Simulation summary

formula & symmetry & system & functional & remark & photon energy at which the absorption coefficient reaches 1 μm⁻¹ with spin-orbit coupling [eV] \\
\hline
ZnAlSbTe & #160 & gap: HSE06, wavelength: 589, thickness: 500 & r2SCAN with spin-orbit coupling, by independent particles and with the shift to HSE06's gap, where absorption reaches 1 per μm & 0.44 eV above the gap & 2.28 \\
InAlS$_2$ (indium aluminum sulfide) & #156 & gap: HSE06, wavelength: 589, thickness: 500 & r2SCAN with spin-orbit coupling, by independent particles and with the shift to HSE06's gap, where absorption reaches 1 per μm & by direct transitions alone, 0.34 eV above the indirect gap & 1.71 \\
InS (indium sulfide) & #194 & gap: HSE06, wavelength: 589, thickness: 500 & r2SCAN with spin-orbit coupling, by independent particles and with the shift to HSE06's gap, where absorption reaches 1 per μm & - & 1.79 \\
LiBiSiO$_4$ & #62 & gap: HSE06, wavelength: 589, thickness: 500 & r2SCAN with spin-orbit coupling, by independent particles and with the shift to HSE06's gap, where absorption reaches 1 per μm & by direct transitions alone, 0.20 eV above the indirect gap & 4.25 \\